First-principles data

With HSE06, we obtain for a (0 0 1)-oriented surface of orthorhombic SrHN (#63) (8.1-Å-thick slab) a surface energy γ of 0.32 J/m².

With optB88-vdW, we obtain for a (1 0 1)-oriented surface of tetragonal TiNb2Ga4 (#139) (12.6-Å-thick slab) (remark: doubtful: it includes the strain energy of another functional's geometry) a surface energy γ of 1.59 J/m².

Calculations on a (1 0 0)-oriented surface of tetragonal RhNiP (#129) (6.9-Å-thick slab) with LDA (remark: doubtful: it includes the strain energy of another functional's geometry) yield a surface energy γ of 2.15 J/m².

Calculations on a (1 0 0)-oriented surface of tetragonal TaRuCu2 (#139) (9.1-Å-thick slab) with PBEsol yield a surface energy γ of 2.73 J/m².

With LDA, we obtain for a (0 1 0)-oriented surface of monoclinic SrZn2F6 (#12) (6.0-Å-thick slab) a surface energy γ of 0.70 J/m².

Calculations on the (001) surface of NaCdAs (Pnma) (8.0 Å film) with PBEsol yield a surface energy γ of 0.50 J/m².

Calculations on a (11-20)-oriented surface of hexagonal MoN2 (#187) (8.7-Å-thick slab) with LDA (remark: doubtful: it includes the strain energy of another functional's geometry) yield a surface energy γ of 3.69 J/m².

With r²SCAN, we obtain for a (1 1 0)-oriented surface of tetragonal Zr4CrZn3 (#123) (6.9-Å-thick slab) (remark: doubtful) a surface energy γ of 1.62 J/m².

With r²SCAN, we obtain for a (1 0 0)-oriented surface of monoclinic Pt5Sn (#12) (8.3-Å-thick slab) a surface energy γ of 1.81 J/m².

With PBEsol, we obtain for a (11-20)-oriented surface of rhombohedral MnFe2Ni (#166) (6.1-Å-thick slab) (remark: doubtful) a surface energy γ of 3.04 J/m².

With PBEsol, we obtain for a (1 0 0)-oriented surface of monoclinic Hf3AuGa3 (#12) (9.6-Å-thick slab) a surface energy γ of 1.84 J/m².

With MACE-MPA-0 (machine-learned potential), we obtain for a (0 0 1)-oriented surface of cubic Y2C (#227) (7.7-Å-thick slab) a surface energy γ of 0.87 J/m².

With r2SCAN+SOC, we obtain for a (1 0 0)-oriented surface of orthorhombic Sr2HfS4 (#55) (7.3-Å-thick slab) (remark: doubtful: it includes the strain energy of another functional's geometry) a surface energy γ of 0.92 J/m².

With PBEsol, we obtain for a (11-20)-oriented surface of rhombohedral Ru2PtAg (#160) (5.4-Å-thick slab) a surface energy γ of 2.46 J/m².

Calculations on a (1 1 0)-oriented surface of tetragonal Ru2Ni2Cu (#139) (3.7-Å-thick slab) with PET-OMat-S (machine-learned potential) yield a surface energy γ of 2.34 J/m².

With HSE06, we obtain for the (10-10) surface of MgYPd (P-62m) (6.4 Å film) (remark: doubtful: it includes the strain energy of another functional's geometry) a surface energy γ of 1.18 J/m².